Crystal & System & Method & Remark & Quadrupole coupling C_Q of ¹⁷O [MHz] \\
\hline
InGaZnO$_{4}$ in the amorphous state & O atom (bonded to 3 In and 1 Ga; 3.30 Å from the defect) at interstitial H (charge +1; as a hydroxyl; nearest metals In at 2.5 Å, In at 2.7 Å, Ga at 2.7 Å, Ga at 2.9 Å and In at 3.1 Å) & HSE06 on r²SCAN geometries & such values missed their lab check; a learned potential made the glass & 2.76 \\